## gaseous CF3CHF, name: 1,2,2,2-tetrafluoroethyl radical
binary-encounter-Bethe (BEB) theory on Hartree-Fock orbitals with an ωB97M-V threshold results
maximum total electron ionization cross section σ_max: 6.91 Å²